r2SCAN on r2SCAN+rVV10 geometries gives reacted SiI4 (split into I3Si (on Ru) and I (on Ru)) on Ru(0001), with a full layer of H in fcc hollows (coverage 0.99 per nm²) (remark: other products may be lower) a work function (WF) of the surface with the adsorbed species of 5.22 eV.
RPBE ΔSCF on r2SCAN+rVV10 geometries gives a surface Mo atom (bonded to O and 10 Mo, and to C of the adsorbate; 1.0 Å below the adsorbate-free surface's top heavy atom) beside reacted AlEt3 (split into C4H10Al (on O) and C2H5 (on Mo)) on Mo(110) with half a monolayer of O adsorbed at three-fold hollows in a (2×1) pattern (θ = 0.89 nm⁻²) (remark: its lab check passed, but had no case like this; other products may be lower) a Mo 3d5/2 BE (vs. E_F, one-point calibration to experiment) of 228.13 eV and a ΔE_B(Mo 3d5/2) relative to the substrate line of 0.23 eV.
r2SCAN+rVV10 gives monoclinic Hf0.5Zr0.5O2, space group P21/c, with Ce substituted on 12.5% of the cation sublattice (epitaxially strained to the (001) plane of the polar phase at +2% biaxial strain, in its own lowest-energy orientation, single Hf14Zr14Ce4O64 SQS) a density of 7.752 g/cm3 and an effective IR-active phonon frequency of 327 cm⁻¹.
r2SCAN+rVV10 gives N2H4 adsorbed on the chlorine-terminated Si0.5Ge0.5(100) surface with a (2×1) dimer reconstruction and a single Cl on each dimer atom (undissociated, 0.82 molecules/nm²) (remark: one random arrangement of the alloy) a deformation energy of the surface of 1.41 eV, an adsorbate deformation energy of 0.16 eV, an interaction energy of the deformed adsorbate and surface of -2.30 eV, an E_ads,nl (nonlocal dispersion part of the adsorption energy) of -0.28 eV, a ΔZPE of adsorption of 0.11 eV and a highest harmonic wavenumber of the adsorbate of 3512 cm⁻¹.
rev-vdW-DF2 gives CH3C(CH)CH3 adsorbed on the W(110) surface a Bader net charge Q_ads of -0.94 e, a ΔWF on adsorption, 1.14 nm² per adsorbate of -0.51 eV and a highest harmonic vibrational frequency of the adsorbate of 3012 cm⁻¹.
transition-state theory on optB88-vdW//r2SCAN+rVV10 (no better than guessing on published processes) gives the initial uptake of tricarbonyl(trimethylenemethane)ruthenium after the inhibitor pyridine (100 Pa; a layer with a one-molecule gap in each cell wherever it stays) on TiSi2(001) (C54, bare) vs. SiO2 (amorphous, 4.1 OH/nm²) (gas-phase precursor at a pressure of 10 Pa) (remark: r2SCAN+rVV10 missed its lab check on sticking probabilities; first steps on ideal surfaces, not a film's selectivity; one patch of a glass that a learned potential made; the limits are for a further step that takes 1 s or no time; the reference surface relaxed to a lower form; the slab has a lower form; this approach missed its lab check on selectivity; uptake on TiSi2(001) is rough) a lower limit of log10 of the uptake rate on TiSi2(001) over that on SiO2 at 250 °C of -12.3, a lower limit of log10 of the uptake rate on TiSi2(001) over that on SiO2 at 350 °C of -10.4, an upper-bound log10 uptake-rate ratio TiSi2(001)/SiO2 at 250 °C of -10.0 and an upper-bound log10 uptake-rate ratio TiSi2(001)/SiO2 at 350 °C of -6.5.
r2SCAN gives a Ga atom (bonded to 5 O; to 4 O without the defect; 2.34 Å from the defect) at an O vacancy holding one H (charge +1; as H on metal; the missing O was bonded to 1 In, 2 Ga and 1 Zn; nearest metals Ga at 1.8 Å, Zn at 2.1 Å, In at 2.3 Å, Ga at 2.3 Å and Ga at 3.4 Å) in a-InGaZnO4 (remark: not checked against measurements; a learned potential made the glass; without the cell's charged background, about 0.2 eV higher per unit of positive charge; with the core hole its sign may differ) a Ga 1s binding energy shift in the initial-state approximation, relative to the Ga mean in the pristine film of 0.56 eV and an initial-state contribution to the Ga 1s binding energy shift, referenced to the same atom with no defect present of 0.18 eV.
LAK on r2SCAN geometries predicts that an O atom (neighbours Zn at 1.96 Å (which has 4 O), Zn at 2.13 Å (4 O), In at 2.17 Å (5 O), In at 2.30 Å (4 O); 2.91 Å from the defect) at an O vacancy holding one H (charge 0; as H on metal; the missing O was bonded to 2 In and 2 Zn; nearest metals In at 1.8 Å, In at 2.0 Å, In at 2.5 Å, Zn at 2.5 Å and Zn at 2.8 Å) in amorphous In-Ga-Zn oxide (In:Ga:Zn = 5:1:6) (remark: not checked against measurements; a learned potential made the glass; it may ionize in a larger cell; this form is never the stable one in HSE06) has an isotropic ¹⁷O hyperfine constant a_iso of -61.3 MHz, an oxygen-17 principal hyperfine parameter A of smallest magnitude of -51.8 MHz, an intermediate-magnitude principal value of the ¹⁷O hyperfine tensor of -52.2 MHz and a ¹⁷O hyperfine principal value (largest in magnitude) of -79.9 MHz.
ωB97M-V/SMD//B3LYP-D4 predicts that the cleavage of the Si–O bond in the Hf silicate model cluster Si(OH)3-OHf(OH)3 by aqueous OH⁻ (explicit solvation by 3 further H2O, 1 mol dm⁻³ etchant, by an associative mechanism) (remark: this method missed its lab check; the metal has fewer neighbors than in many solids, so may react far more easily than its film; the metal may hold too few waters; forms with a further bridge, which can be much lower, were left out) has an activation free energy at 25 °C (largest rise from the reactants or any earlier minimum) of 78.6 kJ mol⁻¹ and a log10 of the Eyring rate constant per bond (s⁻¹) at 25 °C and 1 M etchant of -1.0.
ωB97X-D3(BJ) predicts that gaseous BH2(NH3) (name: amminedihydridoboron) has a stockholder (Hirshfeld) charge on B of -0.18 e, a Hirshfeld atomic charge of each terminal H bound to the B centre of -0.11 e, a partial charge carried by the NH₃ ligand in the Hirshfeld scheme of 0.40 e, a B Hirshfeld spin population of 0.77, a Hirshfeld spin population on each terminal H atom bonded to the central B of 0.05 and an integrated Hirshfeld spin density on the NH₃ ligand of 0.12.
r2SCAN on r2SCAN+rVV10 geometries predicts that an O atom (bonded to Ru, and to N of the surface) of intact adsorbed RuO4 on amorphous Si3N4 with 4.3 NH2 and 4.3 NH per nm² (coverage 0.86 per nm²) (remark: one small patch, and a learned potential made the glass; the surface is metastable, as it has a lower form; a bond of the surface opens) has a ground-state Bader charge of O of -0.58 e.
r2SCAN+rVV10 gives one CH4 molecule in Si4O5N2 (amorphous) (bottleneck of one cell, ring = 6 Si + 1 N + 5 O, d(bottleneck center–nearest atom) = 2.07 Å in the unperturbed host, guest–host d_min = 1.82 Å for H···O) (remark: a learned potential made the glass) a hopping distance for the barrier crossing of 4.8 Å, a maximum displacement of any glass atom between the initial and final states of the hop of 0.4 Å, an activation energy for that single hop out of the shallower well (coarser computational settings) of 2.41 eV and a ΔE‡ for that one hop from the deeper to the shallower site (coarser settings) of 3.27 eV.